Relaxed structures from a DFT study of these cases:
- solid Zn(C8H14NO)2 (C8H14NO has SMILES CC([O-])=CC(C)=NC(C)C); molecular crystal
- gaseous Zn(C8H14NO)2 (C8H14NO has SMILES CC([O-])=CC(C)=NC(C)C)

They can include metastable forms, forms that only their symmetry keeps from distorting, and reference structures, such as a clean host or a free molecule. Many lattices were held, and may come from another functional.

The crystal (Zn(C8H14NO)2), relaxed in rev-vdW-DF2 with the lattice free:
{"group": "Iba2", "cell": {"a": 10.617, "b": 15.532, "c": 20.416}, "sites": [["C", "8c", 0.0019, 0.2429, 0.6753], ["C", "8c", 0.0188, 0.1765, 0.8918], ["C", "8c", 0.041, 0.3244, 0.142], ["C", "8c", 0.0808, 0.1974, 0.3502], ["C", "8c", 0.0858, 0.2483, 0.9273], ["C", "8c", 0.1362, 0.4024, 0.4923], ["C", "8c", 0.1431, 0.32, 0.0991], ["C", "8c", 0.1605, 0.1418, 0.3128], ["C", "8c", 0.164, 0.0655, 0.7324], ["C", "8c", 0.1694, 0.4653, 0.317], ["C", "8c", 0.181, 0.0776, 0.0696], ["C", "8c", 0.1811, 0.1387, 0.5246], ["C", "8c", 0.2014, 0.3869, 0.0619], ["C", "8c", 0.2273, 0.4671, 0.5227], ["C", "8c", 0.2319, 0.3144, 0.7777], ["C", "8c", 0.2337, 0.0048, 0.2701], ["H", "8c", 0.003, 0.2502, 0.229], ["H", "8c", 0.0518, 0.3123, 0.9126], ["H", "8c", 0.0544, 0.1867, 0.1609], ["H", "8c", 0.0675, 0.4349, 0.4603], ["H", "8c", 0.0728, 0.2417, 0.9807], ["H", "8c", 0.0834, 0.3666, 0.53], ["H", "8c", 0.0942, 0.0379, 0.6985], ["H", "8c", 0.0987, 0.4282, 0.2891], ["H", "8c", 0.0999, 0.0981, 0.5378], ["H", "8c", 0.1014, 0.2305, 0.663], ["H", "8c", 0.1034, 0.2658, 0.3469], ["H", "8c", 0.114, 0.1095, 0.766], ["H", "8c", 0.1146, 0.0311, 0.0914], ["H", "8c", 0.1199, 0.4843, 0.8449], ["H", "8c", 0.1265, 0.1269, 0.0434], ["H", "8c", 0.1401, 0.3415, 0.7921], ["H", "8c", 0.1564, 0.2061, 0.5346], ["H", "8c", 0.1866, 0.2567, 0.0943], ["H", "8c", 0.1879, 0.2445, 0.9177], ["H", "8c", 0.1891, 0.3557, 0.4625], ["H", "8c", 0.1946, 0.1318, 0.4713], ["H", "8c", 0.2158, 0.455, 0.7341], ["H", "8c", 0.2171, 0.4224, 0.3521], ["H", "8c", 0.2181, 0.0037, 0.9824], ["H", "8c", 0.2309, 0.2451, 0.7881], ["H", "8c", 0.2315, 0.1038, 0.7035], ["H", "8c", 0.2343, 0.108, 0.1099], ["H", "8c", 0.2388, 0.3231, 0.7242], ["N", "8c", 0.1434, 0.0578, 0.3076], ["N", "8c", 0.1571, 0.4662, 0.0588], ["O", "8c", 0.0235, 0.3931, 0.6567], ["O", "8c", 0.0604, 0.0995, 0.9042], ["Zn", "4a", 0, 0, 0.3523], ["Zn", "4b", 0, 0.5, 0.1056]]}

A free molecule (16 C, 28 H, 2 N, 2 O and 1 Zn atoms), relaxed in rev-vdW-DF2:
49
pbc="F F F"
H 3.457 -2.2 1.299
H -2.879 2.318 -2.194
H 2.325 -3.868 -1.436
H 3.807 -3.58 -0.47
H 3.566 -2.768 -2.05
H -0.141 4.315 -1.947
H -1.597 4.032 -2.953
H 0.023 3.502 -3.509
H 2.181 -0.371 3.769
H 3.382 0.693 3.014
H 3.675 -1.06 3.09
H -4.35 -0.073 -0.409
H -4.048 -0.829 -1.984
H -4.447 0.902 -1.894
H -1.148 0.929 2.313
H -0.831 2.666 2.572
H -0.917 2.017 0.918
H 2.798 2.562 1.532
H 1.47 3.645 2.037
H 1.464 2.908 0.404
H -1.491 -1.469 1.775
H -1.651 -3.174 1.272
H -0.202 -2.246 0.816
H -2.246 -2.449 -2.387
H -2.016 -3.756 -1.192
H -0.63 -2.737 -1.694
H 1.195 1.374 3.053
H -3.086 -1.761 -0.125
O 1.48 -1.368 -1.239
O 0.333 1.739 -1.569
C 2.689 -1.589 0.825
C -2.058 1.718 -1.802
C 2.358 -1.947 -0.485
C -0.783 2.269 -1.955
C 2.222 -0.486 1.599
C -2.427 0.443 -1.28
N 1.263 0.338 1.207
N -1.575 -0.402 -0.724
C 3.067 -3.113 -1.132
C -0.636 3.61 -2.634
C 2.904 -0.296 2.941
C -3.898 0.092 -1.4
C -0.581 1.797 1.944
C 1.713 2.737 1.462
C -1.293 -2.18 0.959
C -1.708 -2.736 -1.47
C 0.925 1.534 1.996
C -2.001 -1.754 -0.328
Zn 0.345 0.071 -0.535
